Computed values

ZnO (wurtzite), Cd content 16.7% of cation sites, zero stress, single Zn40Cd8O48 SQS, homogeneous polarization switching via the nonpolar h-BN-like phase
functional: r²SCAN
remark: the same calculation in r2SCAN+rVV10 missed its lab check; real films switch at far lower fields
intrinsic coercive field from the path's steepest slope (forward): 17.6 MV/cm
intrinsic coercive field from the path's steepest slope (backward): 17.5 MV/cm

polar orthorhombic (Pca21) Hf0.5Zr0.5O2 with Gd on 6.25% of the cation sites, Ti on 3.12% of the cation sites and compensating vacancies on 1.56% of the O sites, stress-free, one quasi-random Zr15Hf14Gd2TiO63 cell, uniform polarization reversal with oxygen crossing the cation planes, through Pbcm
functional: GGA-PBEsol
remark: the same calculation in r2SCAN+rVV10 missed its lab check; real films switch at far lower fields
intrinsic coercive field from the path's steepest slope (forward): 15.5 MV/cm
intrinsic coercive field from the path's steepest slope (backward): 18.4 MV/cm

Y/F co-substituted polar orthorhombic ZrO2, Y at 12.5% of the cation sublattice and F at 6.25% of the anion sublattice, no applied stress, Zr28Y4O60F4 quasirandom supercell (one configuration), homogeneous reversal via polar-spacer layer interchange
functional: LDA
remark: the same calculation in r2SCAN+rVV10 missed its lab check; real films switch at far lower fields
intrinsic coercive field from the path's steepest slope (forward): 13.1 MV/cm
intrinsic coercive field from the path's steepest slope (backward): 5.1 MV/cm

wurtzite AlN with Sc on 33.3% of the cation sites, with the dopants filling adjacent basal planes in turn, stress-free, Al32Sc16N48 cell, uniform polarization reversal through the layered hexagonal structure
functional: GGA-PBEsol
remark: the same calculation in r2SCAN+rVV10 missed its lab check; real films switch at far lower fields
intrinsic coercive field from the path's steepest slope (forward): 13.0 MV/cm
intrinsic coercive field from the path's steepest slope (backward): 13.3 MV/cm

Al0.83Sc0.17N (wurtzite), In content 16.7% of cation sites, zero stress, single Al32Sc8In8N48 SQS, homogeneous polarization switching via the nonpolar h-BN-like phase
functional: r²SCAN+rVV10
remark: this method missed its lab check; real films switch at far lower fields
intrinsic coercive field from the path's steepest slope (forward): 25.8 MV/cm
intrinsic coercive field from the path's steepest slope (backward): 26.2 MV/cm

Al0.67Sc0.33N (wurtzite), Ga content 8.33% of cation sites, Al28Sc16Ga4N48 SQS (one configuration), (0001) film strained biaxially by -3%, homogeneous +P to -P or reverse switching through the layered hexagonal structure
functional: r²SCAN
remark: the same calculation in r2SCAN+rVV10 missed its lab check; real films switch at far lower fields
intrinsic coercive field from the path's steepest slope (forward): 36.8 MV/cm
intrinsic coercive field from the path's steepest slope (backward): 37.3 MV/cm

polar orthorhombic (Pca21) ZrO2 with Y on 12.5% of the cation sites and Nb on 12.5% of the cation sites, stress-free, one quasi-random Zr24Y4Nb4O64 cell, uniform polarization reversal through the tetragonal structure
functional: r²SCAN
remark: the same calculation in r2SCAN+rVV10 missed its lab check; real films switch at far lower fields
intrinsic coercive field from the path's steepest slope (forward): 5.3 MV/cm
intrinsic coercive field from the path's steepest slope (backward): 7.2 MV/cm

HfO2:(Lu,Nb) in the polar Pca2₁ phase, on 12.5% and 12.5% of cation sites respectively, fully relaxed, one Hf24Lu4Nb4O64 SQS, uniform shift-across (SA) switching path through Pbcm, O passing through the cation planes
functional: r²SCAN+rVV10
remark: this method missed its lab check; real films switch at far lower fields
intrinsic coercive field from the path's steepest slope (forward): 16.8 MV/cm
intrinsic coercive field from the path's steepest slope (backward): 17.2 MV/cm

polar orthorhombic (Pca21) ZrO2 with Ba on 3.12% of the cation sites and compensating vacancies on 1.56% of the O sites, (111) thin film, in-plane biaxial strain +3%, one Zr31BaO63 quasirandom supercell, homogeneous ferroelectric switching along the Pbcm path in which O²⁻ penetrates the cation planes
functional: LDA
remark: the same calculation in r2SCAN+rVV10 missed its lab check; real films switch at far lower fields
intrinsic coercive field from the path's steepest slope (forward): 16.8 MV/cm
intrinsic coercive field from the path's steepest slope (backward): 15.2 MV/cm

polar orthorhombic (Pca21) ZrO2 with Al on 6.25% of the cation sites and compensating vacancies on 1.56% of the O sites, (001) thin film, in-plane biaxial strain 0%, one Zr30Al2O63 quasirandom supercell, homogeneous ferroelectric switching along the Pbcm path in which O²⁻ penetrates the cation planes
functional: r²SCAN
remark: the same calculation in r2SCAN+rVV10 missed its lab check; real films switch at far lower fields
intrinsic coercive field from the path's steepest slope (forward): 17.2 MV/cm
intrinsic coercive field from the path's steepest slope (backward): 13.4 MV/cm

Al0.75Sc0.25N (wurtzite), La content 4.17% of cation sites, zero stress, single Al34Sc12La2N48 SQS, homogeneous polarization switching via the nonpolar h-BN-like phase
functional: GGA-PBEsol
remark: the same calculation in r2SCAN+rVV10 missed its lab check; real films switch at far lower fields
intrinsic coercive field from the path's steepest slope (forward): 16.5 MV/cm
intrinsic coercive field from the path's steepest slope (backward): 15.8 MV/cm

polar orthorhombic (Pca21) ZrO2 with Sc on 6.25% of the cation sites and compensating vacancies on 1.56% of the O sites, (111) film at -2% biaxial strain, one quasi-random Zr30Sc2O63 cell, uniform polarization reversal through the tetragonal structure
functional: GGA-PBEsol
remark: the same calculation in r2SCAN+rVV10 missed its lab check; probably an upper bound; real films switch at far lower fields
intrinsic coercive field from the path's steepest slope (forward): 7.4 MV/cm
intrinsic coercive field from the path's steepest slope (backward): 7.2 MV/cm

Pca2₁ HfO2 with 6.25% Ce on the cation sites, (001) layer under equibiaxial strain of 0%, one Hf30Ce2O64 special quasi-random cell, domain-wall-free polarization reversal through the tetragonal phase
functional: GGA-PBEsol
remark: the same calculation in r2SCAN+rVV10 missed its lab check; real films switch at far lower fields
intrinsic coercive field from the path's steepest slope (forward): 15.3 MV/cm
intrinsic coercive field from the path's steepest slope (backward): 14.8 MV/cm

polar orthorhombic (Pca21) Hf0.5Zr0.5O2 with Y on 12.5% of the cation sites, Ti on 6.25% of the cation sites and compensating vacancies on 3.12% of the O sites, stress-free, one quasi-random Hf13Zr13Y4Ti2O62 cell, uniform polarization reversal with oxygen crossing the cation planes, through Pbcm
functional: GGA-PBEsol
remark: the same calculation in r2SCAN+rVV10 missed its lab check; real films switch at far lower fields
intrinsic coercive field from the path's steepest slope (forward): 15.7 MV/cm
intrinsic coercive field from the path's steepest slope (backward): 21.8 MV/cm

AlN (wurtzite), Sc content 45.8% of cation sites, zero stress, single Al26Sc22N48 SQS, homogeneous polarization switching via the nonpolar h-BN-like phase
functional: GGA-PBEsol
remark: the same calculation in r2SCAN+rVV10 missed its lab check; real films switch at far lower fields
intrinsic coercive field from the path's steepest slope (forward): 2.7 MV/cm
intrinsic coercive field from the path's steepest slope (backward): 2.5 MV/cm

wurtzite-structure AlN with an overall cation-site B fraction of 25% and the dopants filling adjacent cation layers along c in turn, zero stress, Al36B12N48 supercell, homogeneous polarization switching via the layered hexagonal phase
functional: r²SCAN+rVV10
remark: this method missed its lab check; real films switch at far lower fields
intrinsic coercive field from the path's steepest slope (forward): 57.4 MV/cm
intrinsic coercive field from the path's steepest slope (backward): 57.3 MV/cm

(Mg, Nb)-codoped w-GaN with Mg on 33.3% and Nb on 16.7% of cation sites, zero stress, single Ga24Mg16Nb8N48 SQS, homogeneous polarization switching via the nonpolar h-BN-like phase
functional: r²SCAN
remark: the same calculation in r2SCAN+rVV10 missed its lab check; real films switch at far lower fields
intrinsic coercive field from the path's steepest slope (forward): 14.2 MV/cm
intrinsic coercive field from the path's steepest slope (backward): 16.4 MV/cm

polar orthorhombic (Pca21) Hf0.5Zr0.5O2 with Gd on 3.12% of the cation sites and Ta on 3.12% of the cation sites, stress-free, one quasi-random Hf15Zr15GdTaO64 cell, uniform polarization reversal with oxygen crossing the cation planes, through Pbcm
functional: r²SCAN
remark: the same calculation in r2SCAN+rVV10 missed its lab check; real films switch at far lower fields
intrinsic coercive field from the path's steepest slope (forward): 16.8 MV/cm
intrinsic coercive field from the path's steepest slope (backward): 17.1 MV/cm

polar orthorhombic (Pca21) Hf0.5Zr0.5O2 with Ti on 6.25% of the cation sites, stress-free, one quasi-random Hf15Zr15Ti2O64 cell, uniform polarization reversal with oxygen crossing the cation planes, through Pbcm
functional: r²SCAN
remark: the same calculation in r2SCAN+rVV10 missed its lab check; real films switch at far lower fields
intrinsic coercive field from the path's steepest slope (forward): 15.3 MV/cm
intrinsic coercive field from the path's steepest slope (backward): 15.4 MV/cm

polar orthorhombic (Pca21) ZrO2 with Bi on 12.5% of the cation sites and compensating vacancies on 3.12% of the O sites, fully relaxed, one Zr28Bi4O62 SQS, uniform shift-across (SA) switching path through Pbcm, O passing through the cation planes
functional: r²SCAN+rVV10
remark: this method missed its lab check; real films switch at far lower fields
intrinsic coercive field from the path's steepest slope (forward): 14.4 MV/cm
intrinsic coercive field from the path's steepest slope (backward): 12.4 MV/cm

polar orthorhombic (Pca21) Hf0.5Zr0.5O2 with Sn on 12.5% of the cation sites, stress-free, one quasi-random Hf14Zr14Sn4O64 cell, uniform polarization reversal with the polar and spacer layers swapping roles
functional: LDA
remark: the same calculation in r2SCAN+rVV10 missed its lab check; real films switch at far lower fields
intrinsic coercive field from the path's steepest slope (forward): 15.5 MV/cm
intrinsic coercive field from the path's steepest slope (backward): 15.3 MV/cm

noncentrosymmetric orthorhombic Pca2₁ polymorph of HfO2, (111) film, ε_biax = +3%, homogeneous ferroelectric switching, oxygen-crossing path, Pbcm intermediate structure
functional: LDA
remark: the same calculation in r2SCAN+rVV10 missed its lab check; real films switch at far lower fields
intrinsic coercive field from the path's steepest slope (forward): 19.2 MV/cm
intrinsic coercive field from the path's steepest slope (backward): 19.2 MV/cm

Pca2₁ ZrO2 with 6.25% Ge on the cation sites, (111) layer under equibiaxial strain of 0%, one Zr30Ge2O64 special quasi-random cell, domain-wall-free polarization reversal through the tetragonal phase
functional: LDA
remark: the same calculation in r2SCAN+rVV10 missed its lab check; real films switch at far lower fields
intrinsic coercive field from the path's steepest slope (forward): 11.7 MV/cm
intrinsic coercive field from the path's steepest slope (backward): 10.2 MV/cm

wurtzite GaN with Zr on 12.5% of the cation sites and compensating vacancies on 4.17% of the cation sites, stress-free, one quasi-random Ga40Zr6N48 cell, uniform polarization reversal through the layered hexagonal structure
functional: r²SCAN
remark: the same calculation in r2SCAN+rVV10 missed its lab check; real films switch at far lower fields
intrinsic coercive field from the path's steepest slope (forward): 27.5 MV/cm
intrinsic coercive field from the path's steepest slope (backward): 28.0 MV/cm